[r²SCAN] Sc4C2F3 in #164, nanosheet, 1L: work function = 3.7 eV